DFT results

* B_Si–H complex near the Si(001)/Si4O5N2 interface, 1.1 Å from interface 1 on the Si side: DFT-r2SCAN (remark: one site in one model; one charge is only metastable; the same calculation in HSE06 missed its lab check) thermodynamic charge-state transition energy (+2/0) from the top of the silicon valence band -0.52 eV
* extra hydrogen atom in an interstitial position near the (001) Si/SiO2 boundary (atomistic model 2), d = 1.3 Å into Si from interface 1, 2-fold Si coordination for q = +1, 1-fold for q = -1: HISS (remark: one site in one model; the same calculation in HSE06 missed its lab check) thermodynamic charge-state transition energy (+1/0) from the top of the silicon valence band 0.68 eV, thermodynamic charge-state transition energy (0/-1) from the top of the silicon valence band 1.23 eV
* interstitial oxygen near the interface between Si2N2O and Si(001), d = 0.3 Å into Si from interface 2, 2-fold Si coordination for q = 0, 2-fold for q = -2: DFT-HSE06 (remark: one site in one model; one charge is only metastable; its rebonding leaves an atom further out short of a bond; the defect moves or rebonds away from this site; this method missed its lab check) thermodynamic charge-state transition energy (0/-1) from the top of the silicon valence band 2.54 eV, E_CBM(Si) − ε(0/-1) -1.41 eV, Et − Ev (0/-1), a-Si2N2O 4.32 eV, energy from the 0/-1 transition level up to the amorphous Si2N2O CBM 0.69 eV